Calculated properties

DFT (r2SCAN) predicts that a Ga atom (with a share of the trapped electrons; neighbours O at 1.84, 1.92 and 1.95 Å; nearest metal In at 2.67 Å; 3.8 Å from the defect) at interstitial H (charge -1; as a hydroxyl; nearest metals In at 2.5 Å, In at 2.5 Å, Zn at 2.9 Å, In at 2.9 Å and Zn at 3.0 Å) in amorphous oxide with a metal composition of In:Ga:Zn = 2:1:3 (remark: not checked against measurements; a learned potential made the glass; metals trap two of the electrons, and in HSE06 such forms are almost never as stable as charge +1; includes a lasting rearrangement of the glass; without the cell's charged background, about 0.2 eV higher per unit of positive charge; with the core hole its sign may differ) has an initial-state Ga 1s core-level binding energy shift relative to the Ga average in the defect-free film of 0.20 eV and an initial-state ΔBE(Ga 1s) vs. the same atom without the defect of 0.16 eV.

DFT (r2SCAN) predicts that a Ga atom (with a share of the trapped electrons; neighbours O at 1.86, 1.87 and 1.89 Å; nearest metal Ga at 2.49 Å; 5.09 Å from the defect) at interstitial H (charge -1; as a hydroxyl; nearest metals Zn at 2.3 Å, Ga at 2.6 Å, In at 2.7 Å, In at 2.7 Å and In at 2.8 Å) in amorphous In-Ga-Zn oxide (In:Ga:Zn = 1:2:1) (remark: not checked against measurements; a learned potential made the glass; metals trap two of the electrons, and in HSE06 such forms are almost never as stable as charge +1; includes a lasting rearrangement of the glass; without the cell's charged background, about 0.2 eV higher per unit of positive charge; with the core hole its sign may differ) has an initial-state Ga 1s core-level binding energy shift relative to the Ga average in the defect-free film of -0.18 eV and an initial-state ΔBE(Ga 1s) vs. the same atom without the defect of 0.37 eV.

DFT (r2SCAN) predicts that a Ga atom (bonded to 5 O; 2.27 Å from the defect) at interstitial H (charge -1; as a hydroxyl; nearest metals Ga at 2.3 Å, Ga at 2.4 Å, In at 2.6 Å, In at 2.8 Å and Ga at 3.0 Å) in amorphous In-Ga oxide (In:Ga = 2:1) (remark: not checked against measurements; a learned potential made the glass; it may ionize in a larger cell; metals trap two of the electrons, and in HSE06 such forms are almost never as stable as charge +1; includes a lasting rearrangement of the glass; without the cell's charged background, about 0.2 eV higher per unit of positive charge; with the core hole its sign may differ) has an initial-state Ga 1s core-level binding energy shift relative to the Ga average in the defect-free film of -0.49 eV and an initial-state ΔBE(Ga 1s) vs. the same atom without the defect of -0.43 eV.

DFT (r2SCAN) predicts that a Ga atom (bonded to 4 O; 3.34 Å from the defect) at an O vacancy (charge +2; the missing O was bonded to 3 Ga; nearest metals Ga at 1.7 Å, Ga at 2.0 Å, Ga at 2.8 Å, Ga at 3.3 Å and Ga at 3.3 Å) in a-Ga$_2$O$_3$ (remark: not checked against measurements; a learned potential made the glass; includes a lasting rearrangement of the glass; without the cell's charged background, about 0.2 eV higher per unit of positive charge; with the core hole its sign may differ) has an initial-state Ga 1s core-level binding energy shift relative to the Ga average in the defect-free film of 0.41 eV and an initial-state ΔBE(Ga 1s) vs. the same atom without the defect of 0.02 eV.

DFT (r2SCAN) gives a Ga atom (bonded to 4 O; 2.37 Å from the defect) at two interstitial H from a split H2 (charge 0; as one H on metal and a hydroxyl; the metals nearest to either H are Ga at 1.6 Å, Ga at 2.4 Å, Ga at 2.5 Å, Zn at 2.8 Å and Ga at 3.0 Å) in gallium zinc oxide (amorphous, 5 Ga per 1 Zn) (remark: not checked against measurements; a learned potential made the glass; with the core hole its sign may differ) an initial-state Ga 1s core-level binding energy shift relative to the Ga average in the defect-free film of 0.29 eV and an initial-state ΔBE(Ga 1s) vs. the same atom without the defect of 0.72 eV.

DFT (r2SCAN) predicts that a Ga atom (bonded to 4 O; 3.84 Å from the defect) at an O vacancy holding one H (charge -1; as H on metal; the missing O was bonded to 3 Ga; nearest metals Ga at 2.0 Å, Ga at 2.2 Å, Ga at 2.2 Å, Ga at 3.4 Å and In at 3.5 Å) in indium gallium oxide (amorphous, 1 In per 5 Ga) (remark: not checked against measurements; a learned potential made the glass; it may ionize in a larger cell; metals trap two of the electrons, and in HSE06 such forms are almost never as stable as charge +1; without the cell's charged background, about 0.2 eV higher per unit of positive charge; with the core hole its sign may differ) has an initial-state Ga 1s core-level binding energy shift relative to the Ga average in the defect-free film of 0.27 eV and an initial-state ΔBE(Ga 1s) vs. the same atom without the defect of -0.01 eV.

DFT (r2SCAN) gives a Ga atom (neighbours O at 1.76, 1.77 and 1.79 Å; nearest metal Zn at 2.84 Å; 2.59 Å from the defect) at an O vacancy (charge +2; the missing O was bonded to 1 Ga and 2 Zn; nearest metals Zn at 1.7 Å, Ga at 2.6 Å, Zn at 3.1 Å, Zn at 3.2 Å and Ga at 3.3 Å) in amorphous Ga-Zn oxide (Ga:Zn = 1:2) (remark: not checked against measurements; a learned potential made the glass; without the cell's charged background, about 0.2 eV higher per unit of positive charge; with the core hole its sign may differ) an initial-state Ga 1s core-level binding energy shift relative to the Ga average in the defect-free film of 0.70 eV and an initial-state ΔBE(Ga 1s) vs. the same atom without the defect of 1.18 eV.

DFT (r2SCAN) gives a Ga atom (bonded to 5 O; 2.50 Å from the defect) at interstitial H (charge +1; as a hydroxyl; nearest metals Ga at 2.4 Å, Ga at 2.5 Å, Ga at 2.5 Å, Zn at 2.6 Å and In at 3.1 Å) in amorphous oxide with a metal composition of In:Ga:Zn = 1:3:2 (remark: not checked against measurements; a learned potential made the glass; without the cell's charged background, about 0.2 eV higher per unit of positive charge; with the core hole its sign may differ) an initial-state Ga 1s core-level binding energy shift relative to the Ga average in the defect-free film of 0.40 eV and an initial-state ΔBE(Ga 1s) vs. the same atom without the defect of 0.47 eV.

DFT (r2SCAN) gives a Ga atom (neighbours O at 1.82, 1.83 and 1.83 Å; H at 1.64 Å; nearest metal Ga at 3.14 Å; 1.64 Å from the defect) at an O vacancy holding two H (charge +2; as one H on metal and a hydroxyl; the missing O was bonded to 1 In and 2 Ga; nearest metals Ga at 1.9 Å, In at 2.1 Å, Ga at 2.5 Å, In at 3.1 Å and Ga at 3.5 Å) in amorphous In-Ga-Zn oxide (In:Ga:Zn = 2:3:1) (remark: not checked against measurements; a learned potential made the glass; without the cell's charged background, about 0.2 eV higher per unit of positive charge; with the core hole its sign may differ) an initial-state Ga 1s core-level binding energy shift relative to the Ga average in the defect-free film of 0.20 eV and an initial-state ΔBE(Ga 1s) vs. the same atom without the defect of 0.51 eV.

DFT (r2SCAN) predicts that a Ga atom (bonded to 4 O; 3.14 Å from the defect) at interstitial H (charge +1; as a hydroxyl; nearest metals Ga at 2.3 Å, Ga at 2.6 Å, Ga at 2.7 Å, Ga at 3.1 Å and Ga at 3.3 Å) in gallium zinc oxide (amorphous, 2 Ga per 1 Zn) (remark: not checked against measurements; a learned potential made the glass; includes a lasting rearrangement of the glass; without the cell's charged background, about 0.2 eV higher per unit of positive charge; with the core hole its sign may differ) has an initial-state Ga 1s core-level binding energy shift relative to the Ga average in the defect-free film of 0.10 eV and an initial-state ΔBE(Ga 1s) vs. the same atom without the defect of 0.21 eV.

DFT (r2SCAN) predicts that a Ga atom (bonded to 4 O; 3.80 Å from the defect) at interstitial H (charge -1; as a hydroxyl; nearest metals Zn at 2.3 Å, Zn at 2.4 Å, Ga at 2.6 Å, Zn at 2.9 Å and Ga at 2.9 Å) in gallium zinc oxide (amorphous, 1 Ga per 1 Zn) (remark: not checked against measurements; a learned potential made the glass; metals trap two of the electrons; includes a lasting rearrangement of the glass; without the cell's charged background, about 0.2 eV higher per unit of positive charge; with the core hole its sign may differ) has an initial-state Ga 1s core-level binding energy shift relative to the Ga average in the defect-free film of -0.03 eV and an initial-state ΔBE(Ga 1s) vs. the same atom without the defect of -0.06 eV.

DFT (r2SCAN) gives a Ga atom (bonded to 4 O and 1 H; to 4 O without the defect; 1.76 Å from the defect) at interstitial H (charge -1; as H on metal; nearest metals Ga at 1.7 Å, Ga at 1.8 Å, Ga at 2.6 Å, Zn at 2.7 Å and In at 3.1 Å) in amorphous oxide with a metal composition of In:Ga:Zn = 1:4:1 (remark: not checked against measurements; a learned potential made the glass; usually not the lowest form at this charge; without the cell's charged background, about 0.2 eV higher per unit of positive charge; with the core hole its sign may differ) an initial-state Ga 1s core-level binding energy shift relative to the Ga average in the defect-free film of 0.22 eV and an initial-state ΔBE(Ga 1s) vs. the same atom without the defect of -0.12 eV.

DFT (r2SCAN) predicts that a Ga atom (bonded to 4 O; 2.28 Å from the defect) at interstitial H (charge +1; as a hydroxyl; nearest metals Ga at 2.3 Å, Ga at 2.5 Å, In at 2.7 Å, In at 2.8 Å and Ga at 3.3 Å) in amorphous In-Ga oxide (In:Ga = 1:1) (remark: not checked against measurements; a learned potential made the glass; includes a lasting rearrangement of the glass; without the cell's charged background, about 0.2 eV higher per unit of positive charge; with the core hole its sign may differ) has an initial-state Ga 1s core-level binding energy shift relative to the Ga average in the defect-free film of -0.10 eV and an initial-state ΔBE(Ga 1s) vs. the same atom without the defect of -0.04 eV.

DFT (r2SCAN) predicts that a Ga atom (neighbours O at 1.84, 1.86, 1.88 and 1.88 Å; nearest metal Zn at 2.95 Å) in gallium zinc oxide (amorphous, 1 Ga per 5 Zn) (quenched sample no. 4, free of defects) (remark: not checked against measurements; a learned potential made the glass) has an initial-state Ga 1s core-level binding energy shift relative to the Ga average in the defect-free film of 0.19 eV.

DFT (r2SCAN) predicts that a Ga atom (bonded to 4 O; 3.04 Å from the defect) at interstitial H (charge -1; as H on metal; nearest metals Ga at 1.5 Å, Ga at 2.8 Å, Ga at 3.0 Å, Ga at 3.3 Å and In at 3.4 Å) in indium gallium oxide (amorphous, 1 In per 2 Ga) (remark: not checked against measurements; a learned potential made the glass; usually not the lowest form at this charge; without the cell's charged background, about 0.2 eV higher per unit of positive charge; with the core hole its sign may differ) has an initial-state Ga 1s core-level binding energy shift relative to the Ga average in the defect-free film of -0.20 eV and an initial-state ΔBE(Ga 1s) vs. the same atom without the defect of 0.01 eV.